| Formula | Space group | Case | Method | Formation energy [eV] |
|---|---|---|---|---|
| Pd2Cu3 | C2/m | neutral O interstitial, 30-atom cell, Cu-rich | r2SCAN meta-GGA | 0.22 |